Calculated properties

Within HSE06+D3, InH2F5 [P2_1/m] is found to have a formation energy of -2.13 eV per atom.
W4Nb [I4/m] was studied in r²SCAN, where its shear modulus G equals 133 GPa and its elastic modulus (E) equals 346 GPa.
ScBi2YO8 [C2/c] was studied in DD-r2SCANH with spin-orbit coupling, where its lowest direct band-to-band transition energy minus band gap in DD-r2SCANH equals 0.02 eV.
CdGeTeO6 [P312] was studied in r²SCAN, where its theoretical density equals 6.30 g/cm³, its formation energy ΔEcp relative to the most competing phases equals -41 meV per atom and its cohesive energy equals 4.14 eV per atom.
Within r2SCAN+rVV10, PbCd2S3 [P-3m1] is found to have a net magnetic moment μ of 0.00 Bohr magnetons per atom.
Within r²SCAN, Nb2CuO6 [Pbcn] is found to have a shear modulus G of 67 GPa and an elastic modulus (E) of 172 GPa.
Within r²SCAN, Ta6Zn3LaBa8O27 [P-31m] is found to have a formation energy of -3.09 eV per atom.
Within DD-RSH-CAM with spin-orbit coupling, Sc4InN5 [I4/m] is found to have a calculated band-gap energy of 2.12 eV.
Within r²SCAN, AlAsO4 [P-1] is found to have an electronic dielectric permittivity εel (r2SCAN meta-GGA) of 2.99.
Within r²SCAN, ordered LiBa0.75Sr0.25As [P-3m1] is found to have a theoretical density of 4.33 g/cm³, a formation energy ΔEcp relative to the most competing phases of 0 meV per atom and a cohesive energy of 3.33 eV per atom.
Al2Zn3IrNi6(-221) surface [P1] (spin-restricted) was studied in r²SCAN, where its surface energy per unit area equals 1.87 J m⁻².
Within r²SCAN, Ag3Y4F18 [I-43m] is found to have a theoretical density of 5.62 g/cm³, a formation energy ΔEcp relative to the most competing phases of 85 meV per atom and a cohesive energy of 4.90 eV per atom.